Simulation summary

## CaMgW2O8 in I-4
DFT-r2SCAN results
remark: doubtful: the cell and its end members may not have kept one structure
energy of mixing from CaWO4 and MgWO4 in the I41/a structure: 19.35 meV/atom